First-principles data

DFT-PBEsol predicts that the (100) surface of WMoIn2As2 [C2/m] (18.7 Å film) has a mean nearest-neighbor separation of 2.651 angstrom, a z_max − z_min of the slab's atomic positions of 20.34 angstrom and a closest atom–atom distance of 2.545 angstrom.
DFT-PBEsol gives Ga_In^0 (site 2 of 2) in AlGaIn2S6 [R3, rhombohedral] (calculated in a cell of 30 atoms) a theoretical maximum gap around the Fermi energy of 0.510 eV and a theoretical energy of the lowest unoccupied state relative to the highest occupied state of 0.510 eV.
MACE-MPA-0+D3(BJ) (machine-learned potential) predicts that SnSiGe2O8 [Imm2] has an enthalpy of formation of -2.09 eV/atom.
SevenNet-0 (machine-learned potential) predicts that V_Ru^0 in RhRu [R-3m, rhombohedral] (Ru-rich limit, 32-atom supercell) has an E_form of 1.54 eV.
DFT-PBE gives Cu3Se2 [Cm, monoclinic] (remark: doubtful) an average DOS within approximately ±0.4 eV of the Fermi level of 0.574 states/eV per atom.
DFT-PBE gives Al3Ga2N6Sc [Cm, monoclinic] (remark: doubtful: it includes the strain energy of another functional's geometry) a ΔH_mix relative to GaAlN2 (R3m) and ScAlN2 (R3m) of 13.78 meV/atom.
SevenNet-l3i5+D3(BJ) (machine-learned potential) predicts that La2LuYO6 [Pm] has an enthalpy of formation of -3.57 eV/atom.
DFT-PBE predicts that V_W^0 in GeSiW [C2/m, monoclinic] (pure-element reservoirs, 36-atom supercell) (remark: doubtful: it includes the strain energy of another functional's geometry) has an E_form of 1.95 eV.
DFT-PBE predicts that Hf_Y in half-Heusler PtSbY (1/8 substitution) has a ΔE_sub of 1.39 eV.
DFT-PBE predicts that the (110) surface of Li2RhGa [F-43m] (4.2 Å film) has an electron work function of 3.41 eV.
PBEsol+D3(BJ) gives a 2D sheet of BiSbSeTe2 [C2/m, monoclinic] (1 layer thick) a cleaving energy of 0.74 J m⁻².
WC gives P_C (next to 3 Nb and 3 Ta) in C2NbTa [P-6m2, hexagonal] (25% P doping, +1.5% biaxial strain in the (0001) plane) an average DOS within approximately ±0.4 eV of the Fermi level of 0.639 states/eV per atom.